Compound & Case & Functional & Remark & Result \\
\hline
V_O near the a-Al₂O₃/a-InGaZnO₄ interface & 4.3 Å deep in the a-Al₂O₃ layer measured from interface 1, bonded to 4 Al & HSE06 & one site in one model; one charge is only metastable; this method missed its lab check & transition level above valence band of amorphous InGaZnO4 (+1/0) 4.00 eV; transition level below conduction band of amorphous InGaZnO4 (+1/0) -1.38 eV; transition level above valence band of amorphous Al2O3 (+1/0) 3.77 eV; transition level below conduction band of amorphous Al2O3 (+1/0) 1.67 eV \\
O_i near the a-SiO₂/a-InGaZnO₄ interface & 1.1 Å from interface 2 in a-InGaZnO₄, bonded to 3 In for q = +2 and to 1 Ga + 2 Zn for q = -2 & r2SCAN & one site in one model; the glass itself may hold the carrier; the defect moves or rebonds away from this site; not converged with the cell's size; the same calculation in HSE06 missed its lab check & transition level above valence band of amorphous InGaZnO4 (0/-2) 0.98 eV \\
oxygen vacancy with incorporated hydrogen near the interface between amorphous HfO₂ and the amorphous InGaZnO₄ beneath it & in the amorphous HfO₂, 5.7 Å away from interface 1 & TASK & one site in one model; a metastable level in HSE06; the same calculation in HSE06 missed its lab check & transition level above valence band of amorphous InGaZnO4 (+2/+1) 0.29 eV \\